Computed values

Task: estimate the r²SCAN+SOC result for monoclinic HfBaSbP in Cm.
Answer: mean density of states in a window of roughly ±0.4 eV centred on E$_{F}$ 0.218 states/eV per atom

Q: What does r²SCAN give for tetragonal Ni$_{2}$MoTi$_{3}$ in P4/mmm?
A: The mean density of states in a window of roughly ±0.4 eV centred on E$_{F}$ is 1.023 states/eV per atom and the highest Γ-point phonon frequency of the simulation cell is 300.9 1/cm.

Task: estimate the optB86b-vdW result for TiMo3S5Se3 in P3m1 (on the lattice of TiSn3S5Se3).
Answer: mean density of states in a window of roughly ±0.4 eV centred on E$_{F}$ 0.827 states/eV per atom, DOS spin polarization near E$_{F}$ 28.35 % and largest atomic spin magnetic moment 1.874 μB

Task: estimate the PBEsol result for Li2Ge4Sb5As in Cm.
Answer: mean density of states in a window of roughly ±0.4 eV centred on E$_{F}$ 0.161 states/eV per atom, G$_{Hill}$ 15.19 GPa, Hill-averaged Young's modulus 40.06 GPa, Hill-averaged Poisson ratio 0.318, polycrystalline longitudinal elastic wave velocity v$_{l}$ 3.396 km/s and S-wave velocity of the polycrystalline material 1.754 km/s

Task: estimate the LDA result for Y2ScPt6Pd3 in C2/m (+1.5% biaxial strain in the (010) plane, other dimensions held).
Answer: mean density of states in a window of roughly ±0.4 eV centred on E$_{F}$ 0.717 states/eV per atom

Task: estimate the vdW-DF-cx result for TaVB4 in P6/mmm (2 + 2 superlattice).
Answer: mean density of states in a window of roughly ±0.4 eV centred on E$_{F}$ 0.378 states/eV per atom

Q: What does AM05 give for orthorhombic MoHfGe in Pnma (+4.5% (100) biaxial strain)?
A: The mean density of states in a window of roughly ±0.4 eV centred on E$_{F}$ is 0.531 states/eV per atom.

Q: What does optB86b-vdW give for trigonal Nb$_{2}$Ta$_{2}$S$_{7}$Se in P3m1?
A: The mean density of states in a window of roughly ±0.4 eV centred on E$_{F}$ is 0.512 states/eV per atom.

Q: What does r²SCAN give for monoclinic CuCo$_{2}$Ba in Cm?
A: The mean density of states in a window of roughly ±0.4 eV centred on E$_{F}$ is 0.780 states/eV per atom, the DOS spin polarization near E$_{F}$ is -49.73 %, the highest Γ-point phonon frequency of the simulation cell is 281.8 1/cm and the largest atomic spin magnetic moment is 1.711 μB.

Task: estimate the r²SCAN result for tetragonal Ni$_{2}$RuFeY$_{4}$ in I4/mmm.
Answer: mean density of states in a window of roughly ±0.4 eV centred on E$_{F}$ 0.494 states/eV per atom

Q: What does r²SCAN give for tetragonal PdFeScZr in I4/mmm?
A: The mean density of states in a window of roughly ±0.4 eV centred on E$_{F}$ is 0.680 states/eV per atom, the DOS spin polarization near E$_{F}$ is -9.67 %, the highest Γ-point phonon frequency of the simulation cell is 259.6 1/cm, the largest atomic spin magnetic moment is 1.780 μB and the energy of mixing ΔE$_{mix}$ (reference states: Zr$_{2}$FePd and Sc$_{2}$FePd, both in space group P4/mmm) is -27.08 meV per atom.

Q: What does rVV10 give for orthorhombic CdPd$_{2}$Pt in Cmmm?
A: The mean density of states in a window of roughly ±0.4 eV centred on E$_{F}$ is 0.837 states/eV per atom.

Q: What does MS-B86bl give for monoclinic Al$_{2}$In$_{4}$NSb$_{5}$ in Pm?
A: The mean density of states in a window of roughly ±0.4 eV centred on E$_{F}$ is 0.161 states/eV per atom.

Task: estimate the optPBE-vdW result for cubic PdNb$_{3}$ in Pm-3n.
Answer: mean density of states in a window of roughly ±0.4 eV centred on E$_{F}$ 1.174 states/eV per atom

Task: estimate the HSE03 result for monoclinic Mo$_{5}$Ti in P2/m.
Answer: mean density of states in a window of roughly ±0.4 eV centred on E$_{F}$ 0.427 states/eV per atom

Task: estimate the WC result for hexagonal Ti$_{2}$SeO in P-62m.
Answer: mean density of states in a window of roughly ±0.4 eV centred on E$_{F}$ 0.321 states/eV per atom

Task: estimate the PBEsol result for orthorhombic Pb$_{2}$Ti$_{3}$ZrO$_{4}$ in Amm2.
Answer: mean density of states in a window of roughly ±0.4 eV centred on E$_{F}$ 0.710 states/eV per atom, DOS spin polarization near E$_{F}$ 28.87 % and largest atomic spin magnetic moment 0.413 μB

Task: estimate the r²SCAN result for TiVO4 in Pnc2.
Answer: mean density of states in a window of roughly ±0.4 eV centred on E$_{F}$ 0.248 states/eV per atom, DOS spin polarization near E$_{F}$ 99.72 %, highest Γ-point phonon frequency of the simulation cell 752.2 1/cm and largest atomic spin magnetic moment 0.875 μB

Q: What does rVV10 give for orthorhombic Cu$_{2}$Rh$_{4}$WMo in Cmmm?
A: The mean density of states in a window of roughly ±0.4 eV centred on E$_{F}$ is 0.571 states/eV per atom.

Task: estimate the PBEsol result for monoclinic PdNiV$_{4}$ in P2/m.
Answer: mean density of states in a window of roughly ±0.4 eV centred on E$_{F}$ 1.047 states/eV per atom, highest Γ-point phonon frequency of the simulation cell 312.1 1/cm and energy of mixing ΔE$_{mix}$ (reference states: V$_{2}$Pd and V$_{2}$Ni, both in space group Fmmm) 1.385 meV per atom

Q: What does WC give for BaYLiAg in I4/mmm?
A: The mean density of states in a window of roughly ±0.4 eV centred on E$_{F}$ is 1.004 states/eV per atom.

Task: estimate the r²SCAN+rVV10 result for trigonal MoWTa$_{2}$Se$_{8}$ in P3m1.
Answer: mean density of states in a window of roughly ±0.4 eV centred on E$_{F}$ 0.338 states/eV per atom

Q: What does HISS give for tetragonal AuAg$_{2}$Y$_{2}$Ca in I4mm?
A: The mean density of states in a window of roughly ±0.4 eV centred on E$_{F}$ is 0.530 states/eV per atom.

Q: What does HSE06 give for Hg4Cu4As3P in I4mm?
A: The mean density of states in a window of roughly ±0.4 eV centred on E$_{F}$ is 0.263 states/eV per atom.

Q: What does HSE06 give for hexagonal VTaN$_{2}$ in P-6?
A: The mean density of states in a window of roughly ±0.4 eV centred on E$_{F}$ is 0.136 states/eV per atom.

Q: What does vdW-DF2 give for monoclinic GaAlSc$_{6}$Si$_{4}$ in C2/m (+0.8% (001) biaxial strain)?
A: The mean density of states in a window of roughly ±0.4 eV centred on E$_{F}$ is 0.621 states/eV per atom, the E$_{strain}$ is 1.395 meV per atom and the average in-plane stress (tensile positive) is 1.565 GPa.

Task: estimate the PBEsol result for monoclinic Y$_{3}$As$_{2}$Se in C2/m.
Answer: mean density of states in a window of roughly ±0.4 eV centred on E$_{F}$ 0.280 states/eV per atom and highest Γ-point phonon frequency of the simulation cell 214.1 1/cm

Q: What does TM give for tetragonal GaMoHf in P4/nmm?
A: The mean density of states in a window of roughly ±0.4 eV centred on E$_{F}$ is 0.427 states/eV per atom.

Q: What does optB88-vdW give for orthorhombic WNb in Imma?
A: The mean density of states in a window of roughly ±0.4 eV centred on E$_{F}$ is 0.695 states/eV per atom.

Task: estimate the r²SCAN result for orthorhombic Ti$_{2}$ZrO in Imma (remark: doubtful: the cells may differ in a second way, such as a distortion that only some of them made, so their differences needn't come from the stated change).
Answer: mean density of states in a window of roughly ±0.4 eV centred on E$_{F}$ 0.559 states/eV per atom, highest Γ-point phonon frequency of the simulation cell 554.9 1/cm and energy of mixing ΔE$_{mix}$ (reference states: Zr$_{3}$O and Ti$_{3}$O, both in space group R-3c) -35.30 meV per atom

Task: estimate the LDA result for orthorhombic RuMoTi$_{2}$N$_{2}$ in Imm2.
Answer: mean density of states in a window of roughly ±0.4 eV centred on E$_{F}$ 0.633 states/eV per atom

Q: What does HSE06 give for cubic Sc$_{3}$YS$_{4}$ in Pm-3m?
A: The mean density of states in a window of roughly ±0.4 eV centred on E$_{F}$ is 0.403 states/eV per atom.